Computed values

Within r²SCAN on HSE06 geometries, substitutional Li on the Al site in 2H-AlN (charge -1, spin 1/2, about C3v symmetry, nucleus: Al with 4 N at 1.82 to 1.92 Å, 3.77 Å from the atom with the most spin, mean of 6 alike) is found to have a quadrupole coupling eQVzz/h of ²⁷Al of -6.66 MHz and a net spin on the atom (in its Voronoi cell) of -0.001 electrons.
Substitutional C on the O site adjacent to substitutional Si on the Al site in sapphire (Al2O3) (charge +1, spin 1, about C1 symmetry, nucleus: Al with 5 O at 1.81 to 1.99 Å and 1 C at 2.18 Å, 2.18 Å from the atom with the most spin) was studied in DFT-HSE06, where its quadrupole coupling eQVzz/h of ²⁷Al equals 4.44 MHz, its field-gradient asymmetry η equals 0.70, its net spin on the atom (in its Voronoi cell) equals 0.071 electrons, its net s spin on the atom (in its PAW sphere) equals 0.007 electrons, its net p spin on the atom (in its PAW sphere) equals 0.021 electrons and its net d spin on the atom (in its PAW sphere) equals 0.016 electrons.